Calculated properties

Task: estimate the DFT-LDA result for orthorhombic germanium(IV) sulfide (Fdd2).
Answer: formation energy from the elements -0.40 eV per atom
Measurements on GeS2 (phase not stated) find a formation enthalpy of -125.4 kJ/mol, or -0.4332 eV/atom (298 K).

Q: What does PBE+D3 give for AlIn2P2As (P3m1)?
A: The calculated band gap Eg is 0.49 eV.